Calculated properties

Compound  Symmetry  Theory  Calculated E$_{g}$ [eV]
Al1 N2 Sc1  No. 59  rSCAN  1.24
Ag2 Ba1 La1 Zn2  No. 164  PBEsol  0.00